First-principles data

O vacancy occupied by a single H atom in a-In2O3, charge -1, with H bonded to In at 1.84 Å, In at 2.18 Å, and 2.68 Å from the nearest O; DFT (r2SCAN) (remark: a learned potential made the glass; this method's wavenumbers just missed their lab check); highest-frequency H vibrational mode (harmonic) 1383 cm⁻¹; Bader charge of the hydrogen atom -0.47 e
N dangling bond (backed by two Si) near the interface of Si3N4 on Si(001), 1.6 Å into the amorphous Si3N4 from interface 1, total charge 0, reaction: N-H + H′2 → N-H′ + HH′; r²SCAN+rVV10 (remark: one path at one site in one model; more than one step, with one saddle converged; not checked against measurements); Ea,fwd 2.22 eV; backward barrier 2.22 eV
reaction CN* → C* + N* on Mo/N-terminated β-Mo2N(001); RPBE//rev-vdW-DF2 (remark: a lower path, on which other bonds change too, may exist); activation barrier relative to the adsorbed reactant 1.89 eV
the asymmetric 53° grain boundary (12 -10 -2 3)/(-4 -6 10 13) in hcp Ru; DFT (r2SCAN); maximum interstitial hole radius, hole centre to nearest atom centre 2.17 Å
isolated neutral Ga–I atom pair, lowest electronic state found, the interaction energy over the bare nuclei's repulsion; scalar-relativistic r²SCAN (remark: not checked against measurements); screening function at an interatomic distance of 0.7 Å 0.0232; screening function at an interatomic distance of 0.8 Å 0.0161; screening function at an interatomic distance of 0.9 Å 0.0111; screening function at an interatomic distance of 1 Å 0.00761; screening function at an interatomic distance of 1.1 Å 0.00532; screening function at an interatomic distance of 1.2 Å 0.00377
RP-phase Sr3Ti2O7 co-doped with 1 K at the Sr site and 1 Ta at the Ti site per 2 f.u., lowest arrangement found, stress-free, space group Amm2, the ideal Ruddlesden-Popper cell's axes a ≤ b; DFT-PBEsol (remark: not checked against measurements; its symmetry isn't settled; includes local shifts around the defects); mean polar off-centring of titanium along the a axis 0.000 Å; average b-axis polar displacement of titanium atoms 0.000 Å; mean Ti polar displacement ⟨uc⟩ 0.020 Å
isolated slab with 8 metal-atom layers built from bulk P21/c HfO2 in the (-101) orientation, with 2 × (O replaced by 2 F) on each face per 35 Å² cell; one-shot HSE06 on r²SCAN+rVV10 orbitals and geometries (remark: not checked against measurements); surface energy (mean of both faces, relative to the crystal and free HF and H2O at 0 K) -0.51 J m-2; energy with respect to the bulk monoclinic (P21/c) phase and isolated HF and H2O molecules at 0 K -137.2 meV per cation; E_sub per substitution of 2 F for one O on the pristine slab, using HF and producing H2O (negative when energetically favoured) -2.143 eV; ionization energy shift with respect to the bare film (referenced to the bulk band edge, average of both faces) 2.23 eV
acid dissociation C4H14N3⁺ ⇌ C4H13N3 + H⁺ in water, ligand, in any protonation state: diethylenetriamine; PBE0-D3(BJ)/SMD//B3LYP-D4 with 12 explicit outer waters (remark: the method's mean absolute error on like measurements is 1.6 log units); negative base-10 logarithm of the acid dissociation constant at 25 °C 8.2
tetragonal (P42/nmc) ZrO2 with Se on 6.25% of the anion sites, stress-free, Zr32O60Se4 cell; r²SCAN+rVV10 (remark: the tetragonal cell is distorted, and is tetragonal only on average); average volume per cation 36.13 Å³
4H-carborundum, vacancy-B pair (VSi–BC), 4H polytype, charge -3, on the Si site with 4 C at 1.88 to 1.89 Å and the C site with 4 Si at 1.88 to 1.90 Å, atom: C with 3 Si at 1.78 to 1.80 Å, 2.0 Å from the defect; r²SCAN ΔSCF (remark: such values missed their lab check); C 1s binding energy shift with respect to the corresponding site in the pristine bulk -2.88 eV; C 1s BE shift referenced to the mean over C sites in the pristine host -2.91 eV; initial-state term of ΔEB(C 1s) (defective minus perfect crystal, same site) -2.55 eV; final-state term of the C 1s CLS (referenced to the equivalent site in the defect-free bulk) -0.33 eV
amorphous SiO2, one HF molecule; transition-state theory on r²SCAN on r²SCAN+rVV10 geometries (remark: not checked against measurements; a learned potential made the glass; may hold only below about 10^4 Pa; uncertain by an order of magnitude or more; a real film may be far more permeable; in some cells a lower path may be missing, or one of the path's saddles is unconfirmed, so the barrier may be too low); log10 P (P in mol m⁻¹ s⁻¹ Pa⁻¹, dilute gas, 25 °C, median of 5 cells) -18.1
O vacancy near the interface of SiO2 on the (0001) and (000-1) faces of 4H-SiC, 4.0 Å into the amorphous SiO2 from interface 1, the Si face, (0001), of 4H-SiC against SiO2, at a site bonded to 2 Si; TASK (remark: one site in one model; one charge is only metastable; the same calculation in HSE06 missed its lab check); thermodynamic transition level ε(+1/0) relative to the 4H-SiC valence band maximum -0.82 eV
amorphous In-Ga-Zn oxide (In:Ga:Zn = 2:1:2), In atom (neighbours O at 2.13, 2.13, 2.16, 2.21, 2.21 and 2.42 Å; nearest metal In at 3.16 Å; 4.59 Å from the defect) at an O vacancy (charge +1; the missing O was bonded to 1 In, 1 Ga and 1 Zn; nearest metals Zn at 1.8 Å, In at 1.9 Å, Ga at 2.4 Å, Zn at 3.0 Å and In at 3.3 Å); HSE06 on r²SCAN geometries (remark: not checked against measurements; a learned potential made the glass; this method's Ga and In couplings were 30 to 70% too small in two measured radicals; the isotropic part lacks core polarization; this form is never the stable one in HSE06); isotropic hyperfine interaction with the indium-115 nucleus 72.1 MHz; smallest-magnitude principal value of the ¹¹⁵In hyperfine tensor 69.9 MHz; ¹¹⁵In hyperfine coupling tensor principal component (intermediate in magnitude) 70.2 MHz; largest-magnitude principal value of the ¹¹⁵In hyperfine tensor 76.1 MHz
step from cyclo[C(CH2)CHCHCHCH]* and O* (initial state) to cyclo[C(CH)CHCHCHCH]* and OH* (final state) on the Rh(111) facet; RPBE//rev-vdW-DF2; barrier height from the separately adsorbed reactants 1.72 eV
free-standing (100) slab of antipolar orthorhombic (Pbca) ZrO2 with 6 cation layers, indexed on a 10.1 × 5.3 × 5.1 Å cell, with 2 × (O replaced by NH) on each face per 27 Å² cell; LDA on r²SCAN+rVV10 geometries (remark: not checked against measurements; sensitive to the arrangement of H); abs(E_vac(top face) − E_vac(bottom face)) 0.00 eV
GaN (space group P63mc), Fe on Ga's site at the extrinsic stacking fault on (0001), charge 0; DFT (r2SCAN); m_Fe at the fault-plane nearest site 3.89 Bohr magnetons; magnetic moment of Fe far from the fault 3.91 Bohr magnetons